DFT results

LDA (VWN) run on Ni2Cu (space group P-3m1, No. 164), biaxial ε∥ = -1.5%, (0001) plane finished: net magnetic moment = 0.28 μB per atom